First-principles data

Compound & Space group & Case & measured & Functional & Remark & Result \\
\hline
Ge1 In2 Sn1 Sr3 & Imm2 & - & - & r²SCAN & - & ρ 4.998 g/cm³; mean NN distance 3.057 Å; unit cell dimension a 4.501 Å; unit-cell parameter b 4.959 Å; c-axis length 20.36 Å; average distance from the In site to its 3 nearest neighbors 2.774 Å \\
molybdenum triiodide (MoI3) & C2/m & - & - & r²SCAN+rVV10 & - & ρ 5.554 g/cm³; mean NN distance 2.805 Å; unit cell dimension a 6.971 Å; unit-cell parameter b 12.07 Å; c-axis length 7.150 Å; β (conventional cell) 108.6 deg \\
Ni1 Pd2 Sn1 & P4/mmm & - & - & GGA-PBEsol & - & ρ 11.03 g/cm³; mean NN distance 2.747 Å; unit cell dimension a 3.891 Å; c-axis length 3.879 Å; average distance from the Pd site to its 12 nearest neighbors 2.749 Å \\
Ca1 Ge1 O1 & P4/nmm & - & - & r²SCAN & - & ρ 4.267 g/cm³; mean NN distance 2.449 Å; unit cell dimension a 3.349 Å; c-axis length 8.930 Å; avg. 1NN shell distance (O site) 2.335 Å \\
Cs2N3I & P4/mbm & - & - & r²SCAN & - & ρ 3.936 g/cm³; mean NN distance 2.346 Å; unit cell dimension a 6.566 Å; c-axis length 8.507 Å; average bond length from Cs to its 4 closest atoms 3.288 Å \\
LuSeF & Cmcm & - & - & r²SCAN & - & ρ 7.360 g/cm³; mean NN distance 2.409 Å; unit cell dimension a 5.487 Å; unit-cell parameter b 11.19 Å; c-axis length 4.010 Å; shortest distance between lutetium and a neighbouring atom 2.237 Å \\
CdSnPAs & Cc & - & - & HSE06 & - & ρ 5.204 g/cm³; mean NN distance 2.560 Å; unit cell dimension a 8.540 Å; unit-cell parameter b 8.543 Å; c-axis length 7.258 Å; β (conventional cell) 125.7 deg \\
Al2 Au1 Na1 Se4 & I-4 & - & - & r²SCAN & - & ρ 4.853 g/cm³; mean NN distance 2.475 Å; unit cell dimension a 6.146 Å; c-axis length 10.69 Å; average bond length from Na to its 4 closest atoms 2.778 Å; average bond length from Au to its 4 closest atoms 2.672 Å \\
MnGa2S2O2 & C2 & - & - & HSE06 & not the ground state & ρ 3.980 g/cm³; mean NN distance 2.004 Å; unit cell dimension a 7.019 Å; unit-cell parameter b 9.157 Å; c-axis length 4.912 Å; β (conventional cell) 129.8 deg \\
Au2 O1 P2 Se3 & Cm & - & - & r²SCAN+D3(BJ) & - & ρ 6.758 g/cm³; mean NN distance 2.050 Å; unit cell dimension a 8.904 Å; unit-cell parameter b 7.032 Å; c-axis length 6.351 Å; β (conventional cell) 118.8 deg \\
Ga6 La2 Pt1 Rh1 & Amm2 & - & - & GGA-PBEsol & - & ρ 8.477 g/cm³; mean NN distance 2.597 Å; unit cell dimension a 6.125 Å; unit-cell parameter b 6.106 Å; c-axis length 10.41 Å; average bond length from Pt to its 5 closest atoms 2.493 Å \\
scheelite strontium tungstate & I41/a & - & density 6.372 g/cm³ (tetragonal, X-ray), a = 5.4 Å (tetragonal) & r²SCAN & - & ρ 6.330 g/cm³; mean NN distance 1.918 Å; unit cell dimension a 5.431 Å; c-axis length 11.93 Å; average bond length from Sr to its 8 closest atoms 2.597 Å \\
TlPS2TeSe & P1 & - & - & r²SCAN & - & ρ 4.687 g/cm³; mean NN distance 2.239 Å; unit cell dimension a 5.967 Å; unit-cell parameter b 6.214 Å; c-axis length 6.278 Å; average distance from the Tl site to its 4 nearest neighbors 2.709 Å \\
MnCo & Pm-3m & +1.2% biaxial strain in the (110) plane & - & r²SCAN & - & ρ 8.115 g/cm³; mean NN distance 2.458 Å; minimum first-shell distance around Co 2.458 Å; longest Co bond length in the first coordination shell 2.490 Å; strain perpendicular to the (110) plane -0.786 % \\
Al1 Ir1 Mo2 Ru4 & R-3m & - & - & r²SCAN & - & ρ 11.88 g/cm³; mean NN distance 2.514 Å; unit cell dimension a 4.298 Å; c-axis length 21.38 Å; average distance from the Ir site to its 14 nearest neighbors 2.805 Å \\
Cs1 O2 Y1 & P63/mmc & - & - & r²SCAN & - & ρ 5.113 g/cm³; mean NN distance 2.413 Å; unit cell dimension a 3.550 Å; c-axis length 15.10 Å; average distance from the Cs site to its 2 nearest neighbors 2.680 Å \\
V1 Zn1 & P21/m & - & - & GGA-PBEsol & - & ρ 7.357 g/cm³; mean NN distance 2.533 Å; unit cell dimension a 2.579 Å; unit-cell parameter b 4.243 Å; c-axis length 4.804 Å; β (conventional cell) 92.81 deg \\
P2 Pb1 Zn1 & I-42d & - & - & r²SCAN & - & ρ 5.825 g/cm³; mean NN distance 2.439 Å; unit cell dimension a 5.737 Å; c-axis length 11.59 Å; average distance from the Pb site to its 4 nearest neighbors 2.618 Å \\
YCuMg5 & P4/mmm & - & - & r²SCAN & - & ρ 2.841 g/cm³; mean NN distance 2.858 Å; unit cell dimension a 4.557 Å; c-axis length 7.711 Å; avg. 1NN shell distance (Mg site) 3.162 Å \\
Ga1 Mg1 Pd2 & P4/mmm & - & - & r²SCAN & - & ρ 8.431 g/cm³; mean NN distance 2.664 Å; unit cell dimension a 3.090 Å; c-axis length 6.332 Å; average distance from the Ga site to its 12 nearest neighbors 2.783 Å \\
B1 N1 Ta4 & I-4m2 & - & - & r²SCAN & - & ρ 14.69 g/cm³; mean NN distance 2.126 Å; unit cell dimension a 4.439 Å; c-axis length 8.594 Å; average distance from the B site to its 6 nearest neighbors 2.201 Å \\
Ca1 Li2 O2 & P-3m1 & - & - & r²SCAN & - & ρ 2.731 g/cm³; mean NN distance 2.031 Å; unit cell dimension a 3.331 Å; c-axis length 5.438 Å; average distance from the Li site to its 3 nearest neighbors 2.010 Å \\
Br1 Cl1 O4 Pb2 Sb2 & Amm2 & - & - & r²SCAN & - & ρ 7.095 g/cm³; mean NN distance 2.407 Å; unit cell dimension a 5.481 Å; unit-cell parameter b 5.667 Å; c-axis length 12.62 Å; average bond length from Br to its 16 closest atoms 3.565 Å \\
Ge4 S2 Se5 Te1 & P3m1 & - & - & r²SCAN+rVV10 & - & ρ 5.348 g/cm³; mean NN distance 2.541 Å; unit cell dimension a 3.558 Å; c-axis length 24.84 Å; average distance from the Ge site to its 6 nearest neighbors 2.563 Å \\